crystal; symmetry; functional; result
RbRhS₂; #166; r2SCAN; "electron effective mass in the ab plane 0.38 m_0; me* along c 0.73 m_0"
C16H23N3O6; P1; r2SCAN+rVV10; "conduction-band effective mass at 3° to the b direction 2.3 m_0; electron effective mass m* along a direction tilted 5° from the reciprocal axis a* 9.9 m_0"